Computed values

| Compound | Space group | Case | Method | Remark | Result |
|---|---|---|---|---|---|
| Hf3ZrN4 | Pm-3m | - | SevenNet-0 (machine-learned potential) | - | formation energy -1.77 eV per atom |
| (11-20) rhombohedral Ca2 I1 N1 surface | R-3m | 7.5 Å thick layer | DFT-PBEsol | - | mean distance to the nearest neighbour 2.501 Å; distance between the film's outermost nuclei 6.762 Å; shortest distance between two atoms 2.218 Å |
| Cr3Si-type Mo₃Al | - | substitutional Mn impurity at the Al site (MnAl), 25% Mn doping | revPBE | - | density of states within about 0.4 eV of the Fermi level 0.637 states/eV per atom; spin polarisation near the Fermi level 15.73 %; net spin moment of the cell 3.072 μB; largest spin moment on one atom 2.622 μB |
| orthorhombic Hf2 N5 Ti2 Zr1 | Imm2 | substitutional C impurity at the N site (CN) (site 4 of 5), 20% C doping | DFT-r2SCAN | - | lattice constant a 3.150 Å; lattice constant b 4.474 Å; lattice constant c 15.72 Å; mean distance from the doped site to its 6 nearest neighbours 2.196 Å; change in volume per atom 1.395 % |
| Sn3Si5 | Cmm2 | neutral Si vacancy (site 3 of 3), 32-atom cell, Si-rich | DFT-PBEsol | - | formation energy 1.53 eV |
| Ni2H | R-3m | (11-20) surface, 3.8 Å film | DFT-PBE | - | density of states within about 0.2 eV of the Fermi level 1.063 states/eV per atom; spin polarisation near the Fermi level -67.14 %; largest spin moment on one atom 0.627 μB |
| (11-20) trigonal Ag1 Al3 Co1 Ni1 surface | P3m1 | 6.3 Å thick layer | DFT-PBE | - | work function 4.68 eV |
| orthorhombic ordered Zr₀.₂₅Ti₀.₇₅Si | Cmc2₁ | substitutional As impurity at the Si site (AsSi) (site 3 of 3), 1 out of 16 | DFT-PBE | - | substitution energy 0.40 eV |
| rhombohedral Cu2 O1 | R-3m | neutral vacant Cu site (VCu) (4-fold site), O-rich case, periodic cell with 24 atoms | MACE-MPA-0 (machine-learned potential) | - | formation energy -0.88 eV |
| cubic CsHgCl3 | Pm-3m | - | DFT-PBE | - | calculated band gap 0.00 eV |
| LaFe2Ge2 | I4/mmm | (101) surface, 3.8 Å film | DFT-PBEsol | doubtful | surface energy 1.74 J/m² |
| (110) tetragonal ordered Mg₀.₇₅Zn₀.₂₅S surface | P4/mmm | 10.2 Å thick layer | DFT (LDA) | - | surface energy 0.52 J/m² |